First-principles data

AlNiCo3Si3 (R3, rhombohedral) by DFT-r2SCAN => shear modulus 123 GPa, Young's modulus 311 GPa
RuBiSr2O6 (C2/m, monoclinic) by DFT-HSE06 => computed least direct gap 1.34 eV
Cd2Bi3Gd3TeO13 (C2/m, monoclinic) by DFT-HSE06 => computed band gap 2.1 eV
V5TaBiGdO18 (P1, triclinic) by DFT-r2SCAN => formation energy -2.6 eV/atom
ordered MgW0.5Mo0.5N2 (Pmmn, orthorhombic), hydrogen interstitial defect by DFT-r2SCAN => binding energy of one added H atom -2.79 eV, volume that one added H atom takes up 4.1 Å³, change of the cell's net moment with one H atom added 1 μB
Ni4CaB (P6/mmm, hexagonal) by DFT-PBEsol => formation energy -0.3 eV/atom
Cu4YSr (C2/m, monoclinic) by DFT-r2SCAN => volume 19 Å³/atom
BAsO3 (P213) by DFT-r2SCAN => formation energy -1.9 eV/atom
AlZn7Cu16BiSi7Te32 (Cm, monoclinic), (100) slab by DFT-r2SCAN (remark: may be polar) => surface energy 0.4 J/m2
NiSnO3 (nickel stannate) (Pna21, orthorhombic) by DFT-HSE06 => formation energy -1.5 eV/atom
SnGa2ZnN4 (I-42m, tetragonal) by DFT-r2SCAN => net magnetic moment 0.0 μB/atom
ReWTaC2N (Pmm2, orthorhombic), spin polarization neglected by DFT-r2SCAN => volume 10 Å³/atom